Compound & System & Functional & Remark & Net Mo growth per cycle (300 °C) [atoms/nm²] & Net Si growth per cycle (300 °C) [atoms/nm²] \\
\hline
thermal ALD of MoSi2 on Mo/Si-terminated tetragonal MoSi2(110) from Mo(N(CH3)2)4, then Si3H8 & doses: 10 Pa for 2 s then 100 Pa for 10 s, with 5 s purges & a mean-field microkinetic model on optB88-vdW//rev-vdW-DF2 (worse than guessing on published processes) & this model missed its lab check; growth from the precursor alone may be false; the model has no sink for the precursor's carbon, so any that stays limits growth; saturation is unsure, as dense layers rebuild the surface; unlimited, CVD-like growth from an endless supply of gas, with solid C favoured; the precursor alone deposits more if its residues can form a compound; not yet steady & 0.59 & 1.2 \\